According to PBEsol ΔSCF on HSE06 geometries, a Si atom (bonded to 3 O at 1.60 to 1.61 Å and 1 F at 1.60 Å; bonded to the added F; 2.6 Å into the amorphous SiO2 from the interface at the Si face (0001) of 4H-SiC) at an O vacancy with added F (charge 0; spin moment 1 μB; 1.0 Å into the amorphous SiO2 from the interface at the Si face (0001) of 4H-SiC) in a stack of SiO2/4H-SiC stack with (0001) and (000-1) interfaces (remark: atoms' shifts narrowly missed their lab check; one small model of the interface; the mean of any spin-split line; the frozen core made Si's shifts 12% too large in test molecules) has a ΔE_B(Si 2p) relative to the same atom in the defect-free system of 0.66 eV.
According to ωB97M-V//ωB97X-D3(BJ), the reaction NbF5(g) + Si2H6(g) → Nb(SiH3)F4(g) + SiH3F(g) (remark: not checked against measurements) has a reaction Gibbs energy Δ_rG at 100 °C and 1 bar of 21.6 kJ/mol, a reaction Gibbs energy Δ_rG at 200 °C and 1 bar of 20.5 kJ/mol, a reaction Gibbs energy Δ_rG at 300 °C and 1 bar of 19.6 kJ/mol and a reaction Gibbs energy Δ_rG at 400 °C and 1 bar of 18.7 kJ/mol.
According to PBEsol on r2SCAN geometries, Y_Ti in a-TiB2 (mean over sites) (remark: not checked against measurements; a learned potential made the glass; sites were chosen for an easy hop of the host's atom) has a vacancy binding energy, E_b, with a neighbouring Ti vacancy (positive if attractive) of 0.61 eV and an activation energy offset from titanium self-diffusion by vacancy hopping (migration energy difference minus vacancy binding energy) of -1.38 eV.
According to DFT-r2SCAN, a vacant Si site near the boundary between Al2O3 and a Si(001) substrate (8.6 Å into the Si from interface 1, the upper (001) face of Si against Al2O3, at a site bonded to 4 Si) (remark: one site in one model; shallow levels aren't counted; a nearby site is lower; a lower state of another sort isn't counted; the defect moves or rebonds away from this site) has a most stable defect charge state with the Fermi energy at the top of the silicon valence band of 1 e and an equilibrium charge state at E_F = E_C in Si of -1 e.